With rMS-RPBEl, we obtain for Cu$_{10}$Ni$_{3}$Co$_{3}$ in Cmmm (remark: doubtful: it includes the strain energy of another functional's geometry) a mixing energy relative to Ni$_{3}$Cu$_{5}$ and Co$_{3}$Cu$_{5}$ in the Fmmm structure of 0.727 meV per atom.